Computed values

compound & space group & case & theory & remark & result \\
\hline
tetragonal SrTiO3 & I4/mcm & vacancy of Sr, charge -1, spin 1/2, about C1 symmetry, nucleus: O with 2 Ti at 1.89 to 2.06 Å and 2 Sr at 2.64 to 2.74 Å, 2.71 Å from the atom with the most spin, mean of 2 alike & HSE06 & this charge is never the stable one; some of the distortion may be the host's own & net p spin on the atom (in its PAW sphere) 0.037 electrons \\
PF3/Ir(111) & - & slab cell with a surface area of 1.03 nm² & optB88-vdW//rev-vdW-DF2 & at best metastable in rev-vdW-DF2; a forced packing, past saturation & mean adsorption energy per adsorbate (negative if bound) (7.8 per nm²) -0.24 eV \\
La-doped HfO2/SiO2 on Si(001) & - & O atom (bonded to 3 Hf at 2.06 to 2.25 Å and 1 La at 2.49 Å; 2.5 Å into the amorphous HfO2 from the SiO2/HfO2 interface nearest the channel's lower face) in a stack & HSE06 & one small model of the interface & intrinsic-atomic-orbital (IAO) charge of O (ground state) -0.75 e \\
amorphous Al2O3 (7.2 F nm⁻²) & - & reaction AlI2* + F* + HI(g) → AlI3* + HF(g) at a top Al atom (originally bonded to 2 O and 2 F), 1.11 nm² slab cell & HSE06-D3(BJ)//r2SCAN+rVV10 & not checked against measurements; a state may be metastable; one patch of a glass that a learned potential made; the surface is metastable, as it has a lower form & reaction energy of the ligand's uptake 1.09 eV \\
polar orthorhombic (Pca21) ZrO2 with Si on 6.25% of the cation sites and uncompensated vacancies on 3.12% of the O sites & - & stress-free, one quasi-random Zr30Si2O62 cell & HSE06 on r2SCAN+rVV10 geometries & not checked against measurements & calculated band gap (counting any defect levels) 2.03 eV \\
NH2 adsorbed on fluorinated β-Ga2O3(010), with 2.9 terminal F and 8.7 bridging F per nm² & - & coverage 0.73 per nm², intact & r2SCAN+rVV10 & the surface is metastable, as it has a lower form & shortest bond from adsorbate N to surface Ga 1.96 Å; shortest hydrogen bond (N-H···F, from the adsorbate's H to the acceptor) 1.80 Å; largest change in N-H bond length on adsorption -0.010 Å \\
low-density a-InGaZnO4 model with ρ = 4.75 g·cm⁻³ & - & O atom (bonded to 2 In and 1 Zn; 3.09 Å from the defect) at an O vacancy holding one H (charge -1; as H on metal; the missing O was bonded to 2 In and 1 Ga; nearest metals Ga at 1.9 Å, In at 2.0 Å, In at 3.1 Å, Zn at 3.1 Å and In at 3.8 Å) & r2SCAN & such values missed their lab check; a learned potential made the glass; it may ionize in a larger cell; metals trap two of the electrons, and in HSE06 such forms are almost never as stable as charge +1 & quadrupole coupling C_Q of ¹⁷O -4.37 MHz; field-gradient asymmetry η 0.89 \\
amorphous InGaZnO_x (In/Ga/Zn molar ratio 1/3/6) & - & Zn atom (bonded to 5 O; 2.59 Å from the defect) at interstitial H (charge +1; as a hydroxyl; nearest metals Zn at 2.4 Å, Zn at 2.5 Å, Zn at 2.6 Å, Zn at 2.8 Å and Zn at 2.9 Å) & r2SCAN & such values missed their lab check; a learned potential made the glass; includes a lasting rearrangement of the glass & quadrupole coupling C_Q of ⁶⁷Zn -29.0 MHz; field-gradient asymmetry η 0.85 \\
Hf0.5Zr0.5O2 in the antipolar Pbca structure, dual-substituted on the cation sublattice with 3.12% Y and 3.12% Ta & - & fully relaxed, single Hf15Zr15YTaO64 SQS & PBEsol & not checked against measurements & energy relative to the polar Pca21 phase -14.2 meV per formula unit \\
bare Cu(111) & - & reaction [C5H4N]* + HfI4 → I* + [C5H4N]HfI3* at a full inhibitor layer of pyridine (bound by pyridine → C5H4N* + ½ H2; 4.7 per nm²), 1.48 nm² cell & optB88-vdW//r2SCAN+rVV10 & not checked against measurements; a higher saddle may lie on the way; from a constrained structure, not a true saddle & transition-state energy (relative to the separated reactants) 2.08 eV; activation barrier (from the adsorbed state) 2.85 eV \\
polar orthorhombic (Pca21) HfO2 with Gd on 3.12% of the cation sites and Nb on 3.12% of the cation sites & - & stress-free, one quasi-random Hf30GdNbO64 cell, uniform polarization reversal with the polar and spacer layers swapping roles & r2SCAN+rVV10 & not checked against measurements; another path to the same state is lower & switching barrier 85.5 meV per formula unit \\
gas-phase dissociative electron attachment e⁻ + RuCp(dmpd) → RuCp⁻ + dmpd & - & dmpd: 2,4-dimethylpentadienyl & PBE0-D3(BJ)//ωB97X-D3(BJ) & not checked against measurements; the double hybrid and the other functionals disagree; a ground state's spin is unsure & thermochemical threshold energy at 0 K 4.50 eV \\
wurtzite ZnO & P63mc & Mn_Zn center, charge +2, spin 3/2, about Cs symmetry, nucleus: Mn with 4 O at 1.77 to 1.82 Å, part of the defect and with the most spin & HSE06 & transition-metal guests' couplings missed their lab check; the orbital term is left out, and may be large & principal ⁵⁵Mn hyperfine value (smallest in size) -80.3 MHz; principal ⁵⁵Mn hyperfine value (middle in size) -83.1 MHz; principal ⁵⁵Mn hyperfine value (largest in size) -164 MHz; core-polarization part of the isotropic ⁵⁵Mn hyperfine coupling -236 MHz \\
non-crystalline SiO2 with 4.1 surface OH groups per square nanometer & - & bis(2,4-dimethylpentadienyl)ruthenium adsorbed on a full inhibitor layer of acetic acid (bound by AcOH + OH* → C2H3O2* + H2O; 3.4 per nm²), less one molecule per cell,, 1.45 nm² surface unit cell, gas-phase pressure of 10 Pa & transition-state theory on HSE06-D3(BJ)//r2SCAN+rVV10 & not checked against measurements; one patch of a glass that a learned potential made; the slab has a lower form; with estimated vibrations & log10 of the equilibrium fractional coverage by the intact molecule, ignoring reactions (250 °C) -7.6 \\
amorphous Si3N4 with 4.3 NH2 and 4.3 NH per 100 Å² of surface & - & reaction hexyne → C6H10* (in which the surface's Si-N bond parts; hexyne = 3-hexyne), in-plane cell area 1.16 nm² & optB88-vdW//r2SCAN+rVV10 & r2SCAN+rVV10 missed its lab check on barriers; its edge-sharing tetrahedra may be unusually reactive; one patch of a glass that a learned potential made; the reference surface relaxed to a lower form; the slab has a lower form; the surface rearranged as it relaxed & transition-state energy (relative to the separated reactants) 1.02 eV \\
reaction [Cu(H2O)6]²⁺ + C7H5O2⁻ ⇌ [Cu(C7H5O2)(H2O)5]⁺ + H2O in aqueous solution & - & ligand, in any protonation state: benzoate & r2SCAN-D4/SMD//B3LYP-D4 with 12 explicit outer waters & the same calculation in ωB97M-V/SMD missed its lab check; the method's mean absolute error on like measurements is 1.9 log units & log10 of the binding constant at 25 °C 6.9 \\
gas-phase electron-impact dissociative ionization e + GeI2 → GeI⁺ + I + 2e & - & - & CCSD(T)//ωB97X-D3(BJ) & not checked against measurements & thermochemical threshold energy at 0 K 9.77 eV \\
gaseous AsFBr2⁻ & - & doublet, anion of: dibromofluoroarsine & ωB97X-D3(BJ) & - & zero-point energy 0.082 eV \\
the reaction AlClI* → AlCl* + I* on Al-terminated Al3Ti(110) & - & - & harmonic transition-state theory on RPBE//rev-vdW-DF2 & - & log10 of the forward rate constant in s⁻¹ (200 °C) 10.7; log10 of the forward rate constant in s⁻¹ (300 °C) 11.0; log10 of the forward rate constant in s⁻¹ (400 °C) 11.3; log10 of the backward rate constant in s⁻¹ (300 °C, per site at unit coverages) 12.0 \\
monoclinic CoGe & - & r2SCAN-optimized geometry with lattice parameters b < c < a & LAK & - & product ρλ of resistivity and mean free path (constant mean free path, from the conductivity's mean over directions) 12.1 ×10⁻¹⁶ Ω m² \\
an isolated pair of neutral Mg and Fe atoms & - & lowest electronic state found, spin-unrestricted & scalar-relativistic r2SCAN & - & expectation value of S² (0.15 Å apart) 0.00; expectation value of S² (0.2 Å apart) 0.00; expectation value of S² (0.25 Å apart) 0.00; expectation value of S² (0.3 Å apart) 0.00; expectation value of S² (0.35 Å apart) 0.00; expectation value of S² (0.4 Å apart) 0.00 \\
uncovered (111) face of CoSi2 with a terminal silicon–cobalt–silicon trilayer & - & N atom (bonded to H, C and Si) of intact adsorbed SiH2(NHtBu)2, adsorbate coverage of 0.91 per nm² & RPBE ΔSCF on r2SCAN+rVV10 geometries & not checked against measurements; at best metastable, as a reacted form is lower & core-level N 1s binding-energy shift (relative to N bonded to H, C and Si in gaseous SiH2(NHtBu)2, after adding the adsorbate-free surface's work function) -0.30 eV \\
an extra In atom in hydrogenated amorphous silicon carbonitride (SiCN:H) with 39% H & - & mean over cells' lowest sites & HSE06 on r2SCAN geometries & not checked against measurements; the glass is a bond-switching model; inside a band & transition level above valence band (+3/+1) -0.07 eV \\
amorphous InGaZnO_x (In/Ga/Zn molar ratio 2/1/3) & - & O atom (bonded to 1 In and 3 Zn; 2.69 Å from the defect) at an O vacancy holding one H (charge -1; as H on metal; the missing O was bonded to 2 In and 2 Zn; nearest metals Zn at 1.9 Å, In at 1.9 Å, Zn at 2.3 Å, In at 2.6 Å and Zn at 3.7 Å) & HSE06 on r2SCAN geometries & such values missed their lab check; a learned potential made the glass; it may ionize in a larger cell; metals trap two of the electrons, and in HSE06 such forms are almost never as stable as charge +1 & quadrupole coupling C_Q of ¹⁷O -2.14 MHz \\